Calculated properties

| Formula | Space group | Theory | Crystal density [g/cc] |
|---|---|---|---|
| orthorhombic Ba6 Sb1 Si2 | Immm, no. 71 | DFT-r2SCAN | 4.50 |
| monoclinic Cl8 K2 Th1 | C2/m, no. 12 | r2SCAN+rVV10 | 2.67 |